DFT results

At the transition-state theory on r²SCAN+rVV10 level, the reaction OH* + Si(nBu)(OH)3 → C4H11O3Si* + H2O (Si(nBu)(OH)3 = butyltrihydroxysilane) on amorphous HfO$_2$ with 6.7×10¹⁴ OH/cm² (1.19 nm² supercell, gas pressure 10 Pa) (remark: not checked against measurements; one patch of a glass that a learned potential made; with estimated vibrations) shows an E$_a$,des of the gaseous product at 250 °C (Arrhenius) of 1.05 eV, a log₁₀ of the Arrhenius prefactor for desorption of the gaseous reaction product, in s⁻¹, at 250 °C of 16.5 and a log10 of the desorption rate constant of the gaseous product in s⁻¹ at 250 °C of 6.4. According to r²SCAN, wurtzite ZnO with 25% Cd on the cation sublattice ((0001) film, biaxial strain ε = -2%, one quasi-random cation arrangement in a Zn$_{36}$Cd$_{12}$O$_{48}$ cell) (remark: not checked against measurements) has a piezoelectric coupling coefficient k$_t$^2 of 5.9 %. According to ωB97M-V//ωB97X-D3(BJ), the gas-phase dissociation SnH(OMe) → Sn(OMe) + H (remark: not checked against measurements) has a bond dissociation energy D_0 of 2.68 eV. According to r²SCAN+rVV10, the reaction [C5H12O2Si]H* + RuO4 → [C5H12O2Si]ORuO2(OH)* at a full inhibitor layer of trimethoxy(propyl)silane (bound by Si(nPr)(OMe)3 + H* → SiC5H13O2* + CH4O; 2.8 per nm²) on amorphous SiO$_2$ with 4.1×10¹⁴ OH/cm² (1.45 nm² supercell) (remark: not checked against measurements; an unconfirmed saddle; one patch of a glass that a learned potential made; the slab has a lower form) has a transition-state energy relative to the separated reactants of 0.47 eV and an activation barrier relative to the adsorbed state of 0.85 eV. At the DD-RSH-CAM level, interstitial P in HfZrO4 in Cmmm (remark: a lower state may be missing; this method missed its lab check) shows a transition level (1−/3+) above E$_v$ of 4.73 eV, a transition level (1−/3+) below E$_c$ of 1.72 eV, a transition level (3−/1−) above E$_v$ of 4.91 eV and a transition level (3−/1−) below E$_c$ of 1.54 eV. According to B2GP-PLYP-D3(BJ)//ωB97X-D3(BJ), the gas-phase dipolar dissociation e⁻ + W(CO)$_2$(NO) → W(CO)(NO)⁻ + CO⁺ + e⁻ (remark: not checked against measurements; spin-contaminated) has a thermochemical onset at 0 K of 14.43 eV. According to r²SCAN, an O atom (bonded to 3 Ga and 1 Zn; 3.11 Å from the defect) at an O vacancy holding one H (charge -1; as H on metal; the missing O was bonded to 2 Ga and 1 Zn; nearest metals Zn at 1.9 Å, Ga at 2.0 Å, Ga at 2.7 Å, Ga at 3.2 Å and In at 3.4 Å) in amorphous phase of In-Ga-Zn-O with 1:3:2 cation stoichiometry (remark: not checked against measurements; a learned potential made the glass; metals trap two of the electrons, and in HSE06 such forms are almost never as stable as charge +1; without the cell's charged background, about 0.2 eV higher per unit of positive charge; with the core hole its sign may differ) has an initial-state O 1s binding energy relative to the average for oxygen in the defect-free film of 0.03 eV and an O 1s binding energy shift in the initial-state approximation, relative to the same atom without the defect of -0.15 eV. According to r²SCAN-D4//ωB97X-D3(BJ), gaseous ReOCl3 (name: trichlorooxorhenium) (remark: the singlet is spin-contaminated, so the true gap is probably about twice this) has a triplet-to-singlet electronic energy change of 0.20 eV. At the PBEsol + Kubo-Greenwood level, random vacancies on the Hf sublattice of hafnium nitride (HfN) in #225 (5.8 defects per 100 lattice sites, i.e. 12% of the Hf sublattice, static lattice, directionally averaged) (remark: not checked against measurements) shows an electrical resistivity in the T → 0 limit of 53.1 micro-ohm cm and a residual resistivity per unit defect concentration of 9.2 μΩ cm per % of sites. At the RPBE//r²SCAN+rVV10 level, the reaction O-H* + AlMe3 → O-AlMe2* + CH4 (first ligand exchange) on a-InGaZnO$_4$ surface, OH coverage 6.9 nm⁻² (1.16 nm² surface cell) (remark: not checked against measurements; one patch of a glass that a learned potential made) shows an adsorption energy before reaction (negative if bound) of -0.75 eV, a reaction energy after desorption of the gaseous product, relative to the separated reactants of -2.33 eV, a ΔE$_{rxn}$ from the separated reactants to the separated products, at the most favourable site found of -2.60 eV, a ΔE$_{rxn}$ from the separated reactants to the adsorbed products, prior to desorption of -2.17 eV and an energy cost of desorbing the gaseous product from the surface of -0.15 eV. At the HSE06 level, Cu on Si's site in 4H-SiC in P63mc (on the hexagonal site of Si, net spin 1 μB at charge -2 and 0 μB at charge -3) shows a configuration-coordinate difference ΔQ between the q = -2 and q = -3 equilibrium geometries of 0.53 amu^½ Å and a largest shift in atomic position between the relaxed -2 and -3 charge states of 0.05 angstrom. According to r²SCAN+rVV10, single Rh atom on freestanding graphene with a divacancy reconstructed into three pentagons and three heptagons (remark: not checked against measurements) has a barrier to cross the sheet from its landing position of 3.34 eV.